Simulation summary

PET-OMAD-S (machine-learned potential) run on Zr2WMo3 [R-3m], neutral W-on-Zr antisite, 24-atom cell, from the pure elements finished: formation enthalpy = 1.55 eV
HSE12 run on Mg-Rh-Cu compound Mg₅Rh₆Cu [Immm], (001) surface, 6.5 Å film finished: E_vac − E_F = 4.50 eV
r²SCAN run on Sc₃CoGa₃Ge₂ (scandium cobalt gallium germanide) [P31m], Al substituting for Ge (AlGe), 1 in 6 finished: a-axis length = 6.637 angstrom, cell parameter along the c axis = 3.957 angstrom, average distance from the dopant site to its 9 nearest neighbors = 2.754 angstrom, relative change in mean atomic volume = 0.561 %
MEAM (force field) run on CrCo3 [P63/mmc], (0001) surface, 7.8 Å film finished: surface energy γ = 1.84 J m-2
GGA-PBEsol run on Pt-Zn-In compound Pt₉ZnIn₂ [P4/mmm], Ag substituting for In (AgIn), 1 in 4 finished: N(E) within ~0.4 eV of E_F = 0.794 states/eV per atom
DFT-LDA run on BaIn₂Te₄ (barium indium telluride) [I422], (100) surface, 16.9 Å film (remark: doubtful: it includes the strain energy of another functional's geometry) finished: surface energy γ = 0.29 J m-2
r²SCAN run on Tm-Au compound TmAu₂ [I4/mmm], (001) surface, 4.5 Å film finished: magnetic moment = 0.50 Bohr magnetons per atom
N12 run on MgPbS₂ (magnesium lead sulfide) [R3̄m], (112̄0) surface, 3.9 Å film finished: calculated E_g = 2.85 eV
HISS run on In₈TeS₂Se₅, 2D sheet (remark: doubtful) finished: electron affinity (EA) = 4.04 eV
r²SCAN run on Pt2Cu5Ge [Pbam], (100) surface, 5.2 Å film finished: ⟨d_NN⟩ = 2.472 angstrom, slab thickness between the outermost nuclei = 4.898 angstrom, closest atom–atom distance = 2.412 angstrom
HSE run on Zr₆GeBi₂(101̄0) slab [P6̄2m], 13.2 Å film (remark: doubtful: it includes the strain energy of another functional's geometry) finished: surface energy γ = 1.41 J m-2
GGA-PBEsol run on Ca4LaY3Te7S [Cm], far pair finished: N(E) within ~0.4 eV of E_F = 0.426 states/eV per atom, E_int of the pair (< 0 for attraction) = 0.042 eV